Simulation summary

With r2SCAN+rVV10, we obtain for nevskite (BiSe) (temperature: 300 K) a frequency ω at which the normalized cumulative κL reaches 50% of 31 cm^-1 and a frequency ω at which the normalized cumulative κL reaches 90% of 94 cm^-1.

Calculations on mobile electrons in rhombohedral Ca2AsI (R-3m, No. 166) with HSE06 with spin–orbit coupling yield a thermopower at 600 K for a doping level of 1e+18 cm⁻³ of -587 μV K⁻¹, a thermopower at 600 K for a doping level of 1e+19 cm⁻³ of -390 μV K⁻¹, a thermopower at 600 K for a doping level of 1e+20 cm⁻³ of -201 μV K⁻¹ and a thermopower at 600 K for a doping level of 1e+21 cm⁻³ of -64 μV K⁻¹.

Calculations on the Sb 3d5/2 core level of orthorhombic Sb2Se3 (Pnma) with HSE06 yield a core-level binding energy referenced to the VBM of 525.78 eV.

Calculations on P2TeSe6 (R3) with r2SCAN+rVV10 yield an avg. on-site spring constant k of P of 280 N/m, an avg. on-site spring constant k of Te of 116 N/m and an avg. on-site spring constant k of Se of 108 N/m.

Calculations on scheelite-type SrZnF4 (temperature: 300 K) with r2SCAN yield a frequency at 50% cumulative lattice thermal conductivity for 100 nm grains of 58 cm^-1 and a frequency at 90% cumulative lattice thermal conductivity for 100 nm grains of 186 cm^-1.

Calculations on mobile electrons in hexagonal Rh6Sn5B2 (P-62m, No. 189) with HSE06 with spin–orbit coupling yield a thermopower at 600 K for a doping level of 1e+18 cm⁻³ of 6 μV K⁻¹, a thermopower at 600 K for a doping level of 1e+19 cm⁻³ of 6 μV K⁻¹, a thermopower at 600 K for a doping level of 1e+20 cm⁻³ of 5 μV K⁻¹ and a thermopower at 600 K for a doping level of 1e+21 cm⁻³ of -1 μV K⁻¹.

Calculations on Sr2ErRuO6 double perovskite (temperature: 300 K) with r2SCAN yield a frequency ω at which the normalized cumulative κL reaches 50% of 60 cm^-1 and a frequency ω at which the normalized cumulative κL reaches 90% of 167 cm^-1.

With r2SCAN with spin–orbit coupling, we obtain for mobile electrons in tetragonal Al2BiAs (I-42d, No. 122) (remark: The undoped crystal's own electrons and holes change the coefficient by 10 μV/K or more up to 10¹⁸ per cm³ at 900 K, and the second set's often at heavier doping and lower temperature too. Those values hang on the gap, and on giving electrons and holes the same relaxation time. r2SCAN usually makes a gap too narrow. HSE06 gives these bands a gap of 1.08 eV) a thermopower at 600 K for a doping level of 1e+18 cm⁻³ of -538 μV K⁻¹, a thermopower at 600 K for a doping level of 1e+19 cm⁻³ of -347 μV K⁻¹, a thermopower at 600 K for a doping level of 1e+20 cm⁻³ of -178 μV K⁻¹ and a thermopower at 600 K for a doping level of 1e+21 cm⁻³ of -79 μV K⁻¹.

Calculations on CoMn3O8 (R-3m) (at 300 K) with r2SCAN+U+rVV10 yield a median mean free path of heat-carrying phonons of 100 nm, a median group speed of heat-conducting phonon modes of 5.1 km/s and a median relaxation time of heat-carrying phonons of 17 ps.

With r2SCAN+rVV10, we obtain for cubic K2S (Fm-3m, No. 225) a 1D u_rms(K) at 298 K of 0.151 Å and a 1D u_rms(S) at 298 K of 0.136 Å.

Calculations on mobile electrons in orthorhombic MoO2F2 (Pmc21, No. 26) with r2SCAN with spin–orbit coupling yield a thermopower at 300 K for a doping level of 1e+18 cm⁻³ of -617 μV K⁻¹, a thermopower at 300 K for a doping level of 1e+19 cm⁻³ of -419 μV K⁻¹, a thermopower at 300 K for a doping level of 1e+20 cm⁻³ of -223 μV K⁻¹ and a thermopower at 300 K for a doping level of 1e+21 cm⁻³ of -48 μV K⁻¹.

With r2SCAN, we obtain for tetragonal Co2Pd2AsP (P4mm, No. 99) a TCR at 300 K of 0.36 % per K, a resistivity ρ at T = 77 K of 4.8 micro-ohm cm, a 8 nm wire resistivity at 300 K along the best of three axes of 73 micro-ohm cm, a current-weighted electron mean free path at 300 K of 14 nm, a Drude scattering time τ at 300 K of 27 fs and an electronic thermal conductivity from the Wiedemann–Franz law at 300 K of 27 W/(m K).

Calculations on rhombohedral NaSr3TaO6 (R-3c, No. 167) with r2SCAN yield a 1D u_rms(Na) at 0 K of 0.061 Å, a 1D u_rms(Sr) at 0 K of 0.039 Å, a 1D u_rms(Ta) at 0 K of 0.027 Å and a 1D u_rms(O) at 0 K of 0.059 Å.

With r2SCAN+rVV10, we obtain for trigonal BaTaNbS6 (P3, No. 143) a high-frequency edge of the phonon DOS of 406 cm^-1, a phonon band center of 200 cm^-1, a Debye temperature θD from the average phonon frequency of 383 K, a largest phonon band gap of 35 cm^-1, a zero-point energy (ZPE) of 37.2 meV/atom and a specific heat cv at 298 K of 0.337 kJ/(kg K).

With r2SCAN, we obtain for CuNb2O6 (Pbcn) (at 600 K) a frequency at 50% cumulative lattice thermal conductivity for 100 nm grains of 83 cm^-1 and a frequency at 90% cumulative lattice thermal conductivity for 100 nm grains of 319 cm^-1.

With HSE06 with spin–orbit coupling, we obtain for rhombohedral ZnInAsTe (R3m, No. 160) a 600 K thermoelectric power (TEP) without doping of -491 μV K⁻¹ and a 900 K thermoelectric power (TEP) without doping of -319 μV K⁻¹.

Calculations on triclinic Sr6MnIn(BO3)6 (P-1, No. 2) (temperature: 300 K) with r2SCAN+U yield a median mean free path of heat-carrying phonons of 31 nm, a median group speed of heat-conducting phonon modes of 3.1 km/s and a median relaxation time of heat-carrying phonons of 6.4 ps.

Calculations on CsH (Cmcm) with r2SCAN and r2SCAN+rVV10 yield an εs of 9.3.

With r2SCAN, we obtain for trigonal ScInIrO6 (P-31c, No. 163) (temperature: 600 K) a κL,a of 4.9 W/(m K), a b-axis lattice thermal conductivity of 4.9 W/(m K) and a κ_lat (c axis) of 4.0 W/(m K).

Calculations on monoclinic SrSb2 (P21/m, No. 11) with r2SCAN with spin–orbit coupling (remark: The undoped crystal's own electrons and holes change the coefficient by 10 μV/K or more up to 10¹⁹ per cm³ at 300 K, up to 10²⁰ at 600 K and up to 10²⁰ at 900 K, and the second set's often at heavier doping and lower temperature too. Those values, of which some even have their sign reversed, hang on the gap, and on giving electrons and holes the same relaxation time. r2SCAN usually makes a gap too narrow. HSE06 gives these bands a gap of 0.07 eV) yield a σ/τ (undoped, 300 K) of 1.4 ×10¹⁸ per Ω m s, a σ/τ (undoped, 600 K) of 6.6 ×10¹⁸ per Ω m s and a σ/τ (undoped, 900 K) of 14 ×10¹⁸ per Ω m s.

Calculations on orthorhombic Sr2Ge (Pnma) with HSE06 with spin–orbit coupling yield an intrinsic carrier concentration ni at T = 600 K of 1.7e+16 cm^-3 and an intrinsic carrier concentration ni at T = 900 K of 5.8e+17 cm^-3.

With r2SCAN, we obtain for cubic TaRuAs (F-43m, No. 216) a centre of the most intense infrared absorption band of 244 cm^-1, a maximum IR mode intensity of 1780 km/mol, a total integrated IR intensity of 1925 km/mol and a maximum polar-mode LO frequency ωLO of 305 cm^-1.

Calculations on orthorhombic Rb3Al2(PO4)3 (Cmc21, No. 36) with r2SCAN yield an εs of 5.5.

With r2SCAN, we obtain for monoclinic Ca2TiSn2O8 (C2/m, No. 12) a maximum polar-mode LO frequency ωLO of 689 cm^-1.

Calculations on rhombohedral SrZr4Se8 (R-3m, No. 166) with r2SCAN yield an rms Fermi velocity of 0.46 ×10⁶ m/s, a logarithmic average phonon frequency ω_log of 11 meV, an Allen–Dynes root-mean-square phonon frequency ω2 of 15 meV, an electron-phonon coupling constant λ times mean square phonon energy of 100 meV², a median phonon energy weighted by α²F(ω)/ω of 11 meV and a highest phonon energy ħω_max of 34 meV.

With r2SCAN+rVV10, we obtain for orthorhombic EuAl2Se4 (Cccm, No. 66) (temperature: 300 K) a median heat-carrier speed in the least thermally conductive direction of 1.5 km/s and a κ-weighted median phonon lifetime for transport along the least conductive direction of 13 ps.

Calculations on orthorhombic PtSi2 (Pnnm, No. 58) with PBEsol with spin–orbit coupling yield an rms Fermi velocity of 0.51 ×10⁶ m/s, a logarithmic average phonon frequency ω_log of 18 meV, an Allen–Dynes root-mean-square phonon frequency ω2 of 26 meV, an electron-phonon coupling constant λ times mean square phonon energy of 270 meV², a median phonon energy weighted by α²F(ω)/ω of 18 meV and a highest phonon energy ħω_max of 56 meV.

Calculations on Ba2IrO5 (Pnma) (at 300 K) with r2SCAN yield a κL,a of 1.3 W/(m K), a b-axis lattice thermal conductivity of 2.4 W/(m K) and a κ_lat (c axis) of 1.1 W/(m K).

With r2SCAN, we obtain for orthorhombic Gd2Si2O7 (Pnma, No. 62) an average Gd vibrational frequency ωav of 131 cm^-1, an average Si vibrational frequency ωav of 592 cm^-1 and an average O vibrational frequency ωav of 480 cm^-1.

Calculations on tetragonal Ba2RhO4 (I41/acd, No. 142) (temperature: 300 K) with r2SCAN yield a median mean free path of heat-carrying phonons of 13 nm, a median group speed of heat-conducting phonon modes of 2.4 km/s and a median relaxation time of heat-carrying phonons of 5.8 ps.

With r2SCAN+rVV10 and r2SCAN, we obtain for triclinic GaPSe2S2 (P1, No. 1) (remark: signs depend on the cell's orientation) a piezoelectric coefficient d11 of -2.6 pC/N, a piezoelectric coefficient d12 of -2.1 pC/N, a piezoelectric coefficient d13 of 2.5 pC/N, a piezoelectric coefficient d14 of -1.4 pC/N, a piezoelectric coefficient d15 of 1.2 pC/N and a piezoelectric coefficient d16 of -1.0 pC/N.

With r2SCAN, we obtain for tetragonal CdZnGe2As4 (I-4, No. 82) a 298 K rms displacement ⟨u_c²⟩^(1/2) of arsenic atoms of 0.096 Å and a root-mean-square displacement of arsenic perpendicular to the c axis at 298 K of 0.094 Å.